| Compound | Symmetry | Method | Result |
|---|---|---|---|
| PuBrCl3 | Cmcm | r2SCAN+rVV10 | electric field gradient V_zz at Br 11.7 ×10²¹ V/m²; EFG asymmetry (Br) 0.70; magnitude of C_Q(Br) 87.5 MHz; position of the highest-frequency peak in the bromine NQR spectrum 47.2 MHz |
| monoclinic Ga3NiSc2 | No. 8 | r2SCAN | imaginary part of the interband dielectric function at 3 eV 15; imaginary part of the interband dielectric function at 5 eV 12 |